Calculated properties

According to PBE, La6In2CO (space group No. 123) has an electronic DOS in a window of about ±0.4 eV centered on the Fermi energy of 0.672 states/eV per atom.